Compound; System; Method; Remark; out-of-plane IR intensity per cell [km/mol]
hydroxylated α-cristobalite SiO₂(101) (single silanols, 4.9 OH/nm²); "band of the bend of CH bonded to two C and Ru (mixed with the C-C stretch of CH bonded to two C and Ru; the 4th highest in wavenumber of 8 such; 2 modes per cell) at the reacting site after the step Ru(chd)(CO)3 → Ru(chd)(CO)2* + CO (chd = 1,3-cyclohexadiene), 1.6 nm² cell"; r²SCAN+rVV10; "not checked against measurements; the product may have lower forms"; 0.2